DFT-r2SCAN predicts that cleavage along a (111) plane decorated with Li interstitials in C (carbon) (space group #227) (Γ_Li = 4.56 nm⁻² (1 per 4 primitive 2D cells), cell charge q = 0, cleaved between atomic planes spaced by 1.54 Å) (remark: on a k-mesh that may miss the band edges) has a calculated energy gap Eg with the separation across the cleavage plane rigidly increased by 0.25 Å of 0.00 eV, a calculated energy gap Eg with the separation across the cleavage plane rigidly increased by 0.45 Å of 0.65 eV, a calculated energy gap Eg with the separation across the cleavage plane rigidly increased by 0.53 Å of 0.47 eV, a calculated energy gap Eg with the separation across the cleavage plane rigidly increased by 0.65 Å of 0.25 eV, a calculated energy gap Eg with the separation across the cleavage plane rigidly increased by 0.9 Å of 0.00 eV and a calculated energy gap Eg with the separation across the cleavage plane rigidly increased by 1.4 Å of 0.00 eV. DFT-r2SCAN gives GaSb (gallium antimonide) (space group #216) ((001)[110] shear loading, all other σij = 0) (remark: on a k-mesh that may miss the band edges) a calculated energy gap Eg at a shearing strain of 0% of 0.38 eV, a calculated energy gap Eg at a shearing strain of 1.4% of 0.33 eV, a calculated energy gap Eg at a shearing strain of 3.5% of 0.26 eV, a calculated energy gap Eg at a shearing strain of 7% of 0.00 eV, a calculated energy gap Eg at a shearing strain of 10.5% of 0.00 eV and a calculated energy gap Eg at a shearing strain of 14% of 0.00 eV.